Within HSE06 ΔSCF on r2SCAN+rVV10 geometries, an N atom (in C2H8NSi; bonded to 2 C and Si, and to Si of the surface) of reacted SiH3(NMe2) (split into C2H8NSi (on N and Si) and H (on Si)) on bare β-Si3N4(0001) (coverage 0.67 per nm²) (remark: its lab check passed, but had no case like this; the surface is metastable, as it has a lower form; other products may be lower) is found to have a core-level N 1s binding energy (from the vacuum level of the adsorbate-free surface, calibrated to one measured line) of 406.28 eV and a core-level N 1s binding-energy shift (relative to the substrate's own line) of 3.62 eV.